When FeIr₄Ga₃ (R3) is calculated with r²SCAN, the heat of formation is -0.31 eV/atom.

When Bi₂Sb₂SiO₈ (Pcca) is calculated with r²SCAN, the heat of formation is -1.72 eV/atom.

When BaNiO₃ (R32) is calculated with r2SCAN+U, the heat of formation is -1.83 eV/atom.

When Ca₄N₂Cl (R3̄m) is calculated with r2SCAN+rVV10, the heat of formation is -1.48 eV/atom.

We ran HSE06 on Mg₁₀Ni₅Sc₄O₂₁ (C2/m) and found that its heat of formation is -2.66 eV/atom.

When Zn₂Ga₂O₅ (P6₃/mmc) is calculated with r²SCAN, the heat of formation is -1.84 eV/atom.

We ran r²SCAN on Ni₅Be₄Si₂ (Immm) and found that its heat of formation is -0.44 eV/atom.

We ran r2SCAN+D4 on PtTe4 (P4/nbm) and found that its heat of formation is 0.19 eV/atom.